With r²SCAN+rVV10, we obtain for the reaction Ru(dmbd)(CO)3 → C9H9O3Ru* + H* (by C-H scission, on the surface's metal atoms; Ru(dmbd)(CO)3 = tricarbonyl(2,3-dimethylbutadiene)ruthenium) on bare cubic TaN(100), distorted (1.54 nm² cell) (remark: a structure isn't fully relaxed; other bonds change too; the ideal slab's distortion is peculiar to this cell) a Bader charge of the reacting Ta atom at the transition state of 2.30 e, a Bader charge of the reacting C atom at the transition state of -0.46 e and a Bader charge of the reacting H atom at the transition state of -0.24 e.